DFT results

formula	space group	system	functional	remark	specific surface energy [J/m^2]
D022 hafnium trialuminide(001) surface	I4/mmm	-	PBE	-	1.80
Co2S(100) surface	Fm-3m	no spin	PBE	-	1.17
SrPt(10-10) surface	P6_3/mmc	-	r2SCAN	-	0.74
LiAsF6 (lithium hexafluoroarsenate)	R-3	(01-12) surface plane	r2SCAN+rVV10	-	0.25
HfBeBi	P4/nmm	(001) surface	r2SCAN+rVV10	-	0.21
HfAs2 (hafnium diarsenide)	Pnma	(101) surface plane	r2SCAN	-	1.12
LiLu2Pt(111) surface	Fm-3m	another cut	r2SCAN	-	1.06
ThNiSb(100) surface	F-43m	another cut, no spin	r2SCAN	-	1.03
LiCuO2(10-1) surface	C2/m	-	r2SCAN+rVV10	-	0.46
ZrIr2Zn(331) surface	Fm-3m	-	r2SCAN	-	2.42
Ho2RhSi3	P63/mmc	(10-11) surface, another cut	r2SCAN	perhaps lowered by a distortion	1.39
TbRu2Si2(001) surface	I4/mmm	-	r2SCAN	-	1.62
WSiO5(10-10) surface	P321	-	r2SCAN+rVV10	-	1.21
BaPb(010) surface	Cmcm	-	PBE	-	0.23
CaThGe3(001) surface	P-4m2	-	r2SCAN	-	0.49
antifluorite lithium selenide(331) surface	-	-	r2SCAN+rVV10	-	0.54